Simulation summary

With DFT-r2SCAN, we obtain for strontium calcium rhodium arsenide (Sr₂CaRh₄As₃) [P4̄m2, #115] a resistivity–mean free path product along the worst axis of 32.1 ×10⁻¹⁶ Ω m². Calculations on iron cobalt boride (FeCo₃B₄) [Pm, #6] with DFT-r2SCAN yield a PDOS(EF) of iron 3d orbitals per eV per atom of Fe of 0.58, a PDOS(EF) of cobalt 3d orbitals per eV per atom of Co of 0.45 and a PDOS(EF) of boron 2p orbitals per eV per atom of B of 0.052. Calculations on Pd3Pt7Cu2 [P2/m] with DFT-r2SCAN yield an average partial charge on palladium by Bader partitioning of 0.09 e, an average partial charge on platinum by Bader partitioning of -0.15 e and an average partial charge on copper by Bader partitioning of 0.38 e. With DFT-r2SCAN, we obtain for Ti₄C₂SeS [P6̄m2, #187] an average interband contribution to Im(ε) in the 800–2500 nm range of 36. With DFT-r2SCAN, we obtain for sodium lithium bismuth sulfide (NaLi₂Bi₃S₆) [C2/m, #12] an effective hole mass along a direction 14° from the a axis of 1.0 mₑ, a m* of holes at 14° from the normal to (001) of 1.6 mₑ and a hole mass along the b-axis of 2.0 mₑ. With DFT-r2SCAN, we obtain for USi3 [Pm-3m] an average partial charge on uranium by Bader partitioning of 1.16 e and an average partial charge on silicon by Bader partitioning of -0.39 e. Calculations on rhodium antimonide (Rh₂Sb) [Pnma, #62] with DFT-r2SCAN yield a PDOS(EF) of rhodium 4d orbitals per eV per atom of Rh of 0.77, a PDOS(EF) of antimony 5s orbitals per eV per atom of Sb of 0.030 and a PDOS(EF) of antimony 5p orbitals per eV per atom of Sb of 0.21. Calculations on bismuth gold telluride (BiAuTe) [P3m1, #156] with r2SCAN+rVV10 yield an ε2 at 0.5 eV excluding the intraband (Drude) term of 40, an ε2 at 0.75 eV excluding the intraband (Drude) term of 98, an ε2 at 1 eV excluding the intraband (Drude) term of 138, an ε2 at 1.25 eV excluding the intraband (Drude) term of 79, an ε2 at 1.5 eV excluding the intraband (Drude) term of 46 and an ε2 at 2 eV excluding the intraband (Drude) term of 23. Calculations on manganese scandium indium selenide (MnScInSe₃) [Cmcm, #63] with r2SCAN+rVV10 yield a hole mass along the b-axis of 0.65 mₑ, a mh* (∥ c) of 0.73 mₑ and an a-axis hole mass mh,a of 0.80 mₑ. With DFT-r2SCAN, we obtain for V₆CoAu intermetallic [Pm3̄, #200] a ΔHf of -0.09 eV atom⁻¹. Calculations on Co₂Ir intermetallic [Cm, #8] with DFT-r2SCAN yield a DOS(EF) of 0.78 per eV per atom. With DFT-r2SCAN, we obtain for SrNi₃ intermetallic [R3̄m, #166] a nickel 3d occupation number per atom of 8.9 and a centre of gravity of the occupied Ni 3d states with respect to the Fermi energy of -1.72 eV. With r2SCAN+rVV10, we obtain for thallium bismuth vanadium sulfide (Tl₃Bi₃VS₈) [R3̄m, #166] a μ0M of 0.029 T and an electron spin polarisation at εF of 100 %. With r2SCAN+rVV10, we obtain for sodium copper plutonium telluride (Na₂Cu₂PuTe₄) [C2/m, #12] a mean Bader basin volume V_Bader of Na of 10.5 Å^3, a mean Bader basin volume V_Bader of Cu of 15.4 Å^3, a mean Bader basin volume V_Bader of Pu of 21.5 Å^3 and a mean Bader basin volume V_Bader of Te of 41.9 Å^3. With r2SCAN+rVV10 shifted to the HSE06 gap, we obtain for lanthanum praseodymium bromide (LaPrBr₅) [P2₁/m, #11] a refractive index at 589 nm in a direction 42° from the a axis of 2.06, a n (λ = 589 nm, E at 40° to c) of 2.40 and a RI at 589 nm (along b) of 2.43. Calculations on bismuth hafnium niobium oxide (BiHfNbO₆) [P4₂nm, #102] with r2SCAN shifted to the HSE06 gap yield a real part of the refractive index at 589 nm with the electric field perpendicular to c of 2.36 and a RI at 589 nm (along c) of 2.49.